- Zn(OH)(H2O)2-OZn(OH)(H2O)2(aq), prior to attack on the bond marked by the dash: ωB97M-V/SMD//B3LYP-D4 Wiberg bond order (WBO) of the zinc–oxygen bond to the leaving group 0.16, IAO net charge q(Zn) of the central atom 1.54 e, intrinsic atomic orbital (IAO) charge of the departing oxygen -1.17 e, E_HOMO -10.229 eV, lowest unoccupied molecular orbital (LUMO) energy (state may be diffuse) 0.430 eV
- second intermediate in the aqueous cleavage of the Zn-O bond of Zn(OH)(H2O)2-OSn(OH)3 (a cluster model of an oxide of In, Ga, Zn or Sn, such as IGZO or ITO) by H2O2 (keeping its O-O bond), 3 further explicit waters, etchant at 1 mol/L, a path on which the metal first binds the new group; at this point: with the bond whole and a new group other than water on the metal: ωB97M-V/SMD//B3LYP-D4 Wiberg bond order (WBO) of the zinc–oxygen bond to the leaving group 0.15, IAO net charge q(Zn) of the central atom 1.56 e, intrinsic atomic orbital (IAO) charge of the departing oxygen -0.99 e